An O atom (neighbours Ga at 1.84 Å (which has 4 O), Ga at 2.10 Å (4 O), In at 2.10 Å (5 O); 2.43 Å from the defect) at an O vacancy (charge +1; the missing O was bonded to 2 In and 1 Ga; nearest metals Ga at 2.0 Å, In at 2.3 Å, In at 2.6 Å, Zn at 2.8 Å and In at 3.1 Å) in a-InGaZnO4 (cooling rate 270 K/ps) was studied in DFT-r2SCAN (remark: not checked against measurements; a learned potential made the glass; this form is never the stable one in HSE06), where its ¹⁷O isotropic hfcc equals -74.4 MHz, its ¹⁷O hyperfine principal value (smallest in magnitude) equals -67.3 MHz, its ¹⁷O hyperfine coupling Ayy (intermediate-magnitude principal value) equals -67.6 MHz and its ¹⁷O hyperfine principal value (largest in magnitude) equals -88.3 MHz.